Computed values

DFT-PBEsol predicts that A15 Mo3Ge (space group Pm-3n) has an E_form of -0.20 eV/atom. When it is measured, the formation enthalpy is -21 kJ/mol, or -0.0544 eV/atom.
PET-OMat-S (machine-learned potential) gives MoPdSi2 (space group P4/mmm) an E_form of -0.26 eV/atom.
DFT (r2SCAN) gives LaB6 (space group Pm-3m) an E_form of -0.63 eV/atom. As measured, it has a formation enthalpy of -0.592 eV/atom (cubic hexaboride).
DFT-PBEsol predicts that BaScGeH (space group P-6m2) has an E_form of -0.60 eV/atom.
MS2 gives ordered AlAs0.75Sb0.25 (space group I-42m) (remark: doubtful: it includes the strain energy of another functional's geometry) an E_form of -0.49 eV/atom.
DFT-PBEsol predicts that AgMo3 (space group Pm-3m) has an E_form of 0.38 eV/atom.
r2SCAN+D3(BJ) gives ordered In0.25Al0.75P (space group P-4m2) (remark: doubtful: it includes the strain energy of another functional's geometry) an E_form of -0.63 eV/atom.
PET-OMat-S (machine-learned potential) gives ordered PtGe0.5Si0.5 (space group P4/mmm) an E_form of -0.26 eV/atom.
PET-OMat-S (machine-learned potential) predicts that RhCuTi2 (space group P4/mmm) has an E_form of -0.41 eV/atom.
SevenNet-0 (machine-learned potential) predicts that HfSiC2 (space group P3m1) has an E_form of -0.24 eV/atom.
DFT (LDA) predicts that TiHfC2 (space group P4/mmm) (remark: doubtful: it includes the strain energy of another functional's geometry) has an E_form of -0.91 eV/atom.
DFT (LDA) predicts that Na3LiO2 (space group Pn-3m) has an E_form of -1.56 eV/atom.